With DFT-PBEsol, we obtain for a substitutional Ta impurity at the Sr site (Ta_Sr) in SrHgPb (Cmc21, orthorhombic) (1 in 8) a DOS within ~0.4 eV of EF of 0.420 states/eV per atom.
Calculations on a neutral V-on-Pd antisite (next to 8 Pd, 3 Pt and 1 V) in VPt2Pd6 (Fmmm) (27-atom cell) with BEEF-vdW yield a DOS within ~0.4 eV of EF of 1.029 states/eV per atom.
Calculations on a neutral Mg interstitial (Mg_i) in Mg2RhIn3 (Pmma, orthorhombic) (24-atom cell) with TM yield a DOS within ~0.4 eV of EF of 0.304 states/eV per atom.
With optB88-vdW, we obtain for LaRuIn5 (P4/mmm) a DOS within ~0.4 eV of EF of 0.424 states/eV per atom.